formula & symmetry & case & method & remark & ΔE_sub [eV] \\
\hline
YAgF₄ & R3̄m, No. 166 & Hf incorporated on the Y sublattice (Hf_Y), 1-in-4 replacement & PBE & doubtful & 2.63 \\
ZrTiN2 & R-3m & W substituting for Ti, 1 in 7 & PBEsol & doubtful: it includes the strain energy of another functional's geometry & 3.32 \\
HfSiC₂ & P6₃mc, No. 186 & Al incorporated on the Si sublattice (Al_Si), +0.8% biaxial strain in the (0001) plane (indexed on the ordered cell), 1 in 8 & PET-OMAD-S (machine-learned potential) & - & 0.59 \\
A15 V₃Ir & - & Fe incorporated on the Ir sublattice (Fe_Ir), 1-in-8 replacement & LDA & - & 1.02 \\
Cu2Bi2Al2S3Cl8 & P63/m & Sn substituting for Bi, 1 in 4 & PBE+D3(BJ) & - & 0.08 \\
BaSrTiSnO6 & F-43m & K substituting for Ba, 1 in 4 & LDA & doubtful & 4.48 \\
Y₂Sc₃In₂N₇ & Imm2, No. 44 & Zr incorporated on the In sublattice (Zr_In) (site 1 of 2), 1-in-4 replacement & MACE-MPA-0+D3(BJ) (machine-learned potential) & - & -4.49 \\
pyrite-type AuSb₂ & - & Ge incorporated on the Sb sublattice (Ge_Sb), 1-in-16 replacement & SevenNet-l3i5 (machine-learned potential) & - & 0.22 \\
ScAuGe & P6₃mc, No. 186 & Pt incorporated on the Au sublattice (Pt_Au), 1-in-12 replacement & PBE & - & -1.17 \\
K₄HgP₂ & R3̄m, No. 166 & Na incorporated on the K sublattice (Na_K) (10-fold site), 1-in-16 replacement & LDA & - & 0.29 \\
Mg₃Au & P6₃/mmc, No. 194 & Cu incorporated on the Mg sublattice (Cu_Mg) (11-fold site), doped at 1 in 24, biaxially strained by -0.8% in the (0001) plane & PET-OMAD-S (machine-learned potential) & - & 0.23 \\
HfZr₂TiO₈ & P2, No. 3 & S incorporated on the O sublattice (S_O) (site 2 of 4), 1-in-32 replacement & r2SCAN & doubtful & 4.45 \\